Calculated properties

## KSrSb (F-43m)
r2SCAN+rVV10 results
mean atomic volume: 42.1 Å³/atom

## ZnV2O6 (P42/mnm)
r2SCAN+rVV10 results
net magnetic moment μ: 0.00 μB/atom

## Ni₂Au₃Zn₂Ga (No. 129)
DFT-r2SCAN results
crystal density: 13.26 g/cm³
decomposition energy ΔEd (compound minus competing phases): 33 meV/atom
energy of cohesion: 3.39 eV atom⁻¹
total DOS at the Fermi energy: 0.37 per eV per atom

## Li₂B₃C₃ (No. 193)
DFT-r2SCAN results
mean atomic volume: 8.5 Å³/atom

## Y₂CoAl (No. 194)
DFT-r2SCAN results
formation energy from the elements: -0.16 eV atom⁻¹

## Zr12Ge2N4PoTe (Pmm2)
DFT-r2SCAN results
net magnetic moment μ: 0.00 μB/atom

## Hf₅Ta₃N₁₂ (30-1) (No. 6)
DFT-r2SCAN results
surface formation energy: 1.29 J m⁻²

## Tm₂GeO₅ (No. 62)
DFT-HSE06 results
formation energy from the elements: -3.08 eV atom⁻¹

## Ca₃Fe₂Hf₂SiO₁₂ (No. 142)
r2SCAN+U results
crystal density: 5.38 g/cm³
decomposition energy ΔEd (compound minus competing phases): -9 meV/atom

## LaI2Cl (Cmcm), (011) surface
r2SCAN+rVV10 results
surface formation energy: 0.15 J m⁻²

## Mn₃Cu (001) (No. 129)
DFT-r2SCAN results
surface formation energy: 1.94 J m⁻²

## MgScO(BO3) (Pnma)
r2SCAN+U, scaled to measurement results
r2SCAN+U-derived photon energy of Mn(II) emission: 1.77 eV

## AlSi₃C₃N (No. 31)
DFT-r2SCAN results
net magnetic moment μ: 0.00 μB/atom

## WC-type HfS
r2SCAN+rVV10 results
calculated bandgap energy: 0.00 eV

## ordered Cd₀.₅Zn₀.₅O (100) (No. 33)
DFT-r2SCAN results
surface formation energy: 0.96 J m⁻²

## trigonal K₂GeF₆
evGW0 from r2SCAN results
minimum direct band gap (evGW0): 12.21 eV

## Zr₂₈Ti₈In₉Pb₄C₂₀Bi₇Te (No. 8)
DFT-r2SCAN results
net magnetic moment μ: 0.00 μB/atom

## Sb₇O₆F₃ (No. 160)
r2SCAN+rVV10 results
net magnetic moment μ: 0.00 μB/atom

## ScIn₃(PO₄)₄ (No. 115)
DFT-r2SCAN results
crystal density: 4.89 g/cm³
decomposition energy ΔEd (compound minus competing phases): 28 meV/atom
energy of cohesion: 5.38 eV atom⁻¹

## MgAl₂Te₄ (No. 166)
r2SCAN+rVV10 results
modulus of rigidity (G): 17 GPa
modulus of elasticity: 42 GPa

## Ba₄Sn₂O (No. 11)
r2SCAN+rVV10 results
crystal density: 4.97 g/cm³
decomposition energy ΔEd (compound minus competing phases): 110 meV/atom
energy of cohesion: 4.00 eV atom⁻¹
total DOS at the Fermi energy: 0.15 per eV per atom

## L12 FePd₃ (No. 221)
DFT-r2SCAN results
dω/dP of the highest-frequency Γ-point mode: 2.81 cm⁻¹ per GPa
−∂ln ω/∂ln V of the highest-frequency phonon at Γ: 2.41
min. mode Gruneisen parameter at Γ (wavenumbers over 50 cm⁻¹): 2.41
bulk modulus from hydrostatic compression: 187 GPa
ω_max(Γ) without LO-TO splitting: 218 cm⁻¹

## Pd₂CuAg (No. 166)
DFT-r2SCAN results
bulk modulus: 155 GPa

## Ba₃Hf₂O₆(O₂) (No. 12)
DFT-HSE06 results
mean atomic volume: 15.1 Å³/atom